Calculated properties

compound	space group	system	method	result
RbTaP₂O₈	C2/m	+1.5% [001] uniaxial strain, lateral dimensions fixed	HSE06	computed min. direct gap 5.129 eV
Fe5Co4Pt	P4/mmm	+1.2% uniaxial strain along [001]	PBEsol	average Poisson strain -0.492 %
IrCuO4	Cmmm	-	r²SCAN	density of electronic states g(E) within roughly 0.2 eV on either side of the Fermi level 0.434 states/eV per atom; near-EF spin polarization 21.44 %; modulus of rigidity (Hill average) 73.43 GPa; Young's modulus (Voigt–Reuss–Hill average) 197.0 GPa; maximum spin magnetic moment on a single atom 0.665 μ_B; Hill-averaged Poisson ratio 0.341
Ca₂C	Fm-3m	-	PET-OMAD-S (machine-learned potential)	polycrystalline P-wave velocity 6.046 km/s; polycrystalline shear wave velocity 3.337 km/s; elastic-constant Debye temperature TD 409.6 K